crystal	symmetry	case	method	migration energy Em of H_i along the easiest route [eV]
Ba3Ga3Ge2NbO14	P321	ion: H, by: interstitial, directions: 1	r2SCAN (on a learned potential's structures, which DFT didn't relax again where its forces were small, with any size correction from that potential's own relaxations)	0.43
manganese(II) molybdate	Cmcm, no. 63	ion: H, by: interstitial, directions: 1	r2SCAN (on a learned potential's structures, which DFT didn't relax again where its forces were small, with any size correction from that potential's own relaxations)	0.12
two-layer pseudowollastonite (monocalcium silicate)	C2/c, no. 15	ion: H, by: interstitial, directions: 1	SCAN (on a learned potential's structures, which DFT didn't relax again where its forces were small, with any size correction from that potential's own relaxations)	0.23
MgMnO2	R-3m	ion: H, by: interstitial, directions: 1	r2SCAN+U (on a learned potential's structures, which DFT didn't relax again where its forces were small, with any size correction from that potential's own relaxations)	0.26
Mg1 O16 Si2 Ti3 V2	C2/m, no. 12	ion: H, by: interstitial, directions: 1	r2SCAN (on a learned potential's structures, which DFT didn't relax again where its forces were small, with any size correction from that potential's own relaxations)	0.06